At the DFT (PBEsol) level, a 6-atom Ir cluster on bare α-MoO3(010) (lowest form found, unreacted with the surface) (remark: the same calculation in r2SCAN+rVV10 missed its lab check; includes a change of depth between the clusters) shows an energy to split into adsorbed clusters of 3 and 3 atoms of 1.72 eV.